## MgYCo₄ (F4̄3m)
DFT-PBEsol results
electronic density of states near the Fermi level (within about 0.2 eV): 1.269 states/eV per atom
spin polarisation of the electronic states near the Fermi level: -71.86 %
VRH shear modulus G: 43.92 GPa
Young's modulus E in the Hill approximation: 119.1 GPa
single-crystal elastic constant C11: 179.7 GPa
single-crystal elastic constant C12: 117.0 GPa